First-principles data

r2SCAN + Landauer transport gives the fcc Ir(111) / 3 atomic planes of Ta-terminated rock-salt TaN(111) / fcc Ir(111) junction (listed from the bottom up, matched at 4:3:4 surface cells, strained by up to 0.7%, each crystal's close-packed rows turned from the last one's by 30° then 30°, the two leads aligned) (remark: this method missed its lab check on sharp joins of pure metals; an idealized interface) an areal resistance of 0.921 fΩ m², a R̄ of 63.4 % and a Landauer conductance per unit cross-sectional area of 0.6883 ×10¹⁵ S/m². LAK + Landauer transport predicts that the Σ7 (111) twist grain boundary in rock-salt TiN (remark: the same calculation in r2SCAN missed its lab check on pure metals' clean boundaries) has an areal resistance of 0.937 fΩ m², a R̄ of 55.3 % and a Landauer conductance per unit cross-sectional area of 0.5908 ×10¹⁵ S/m².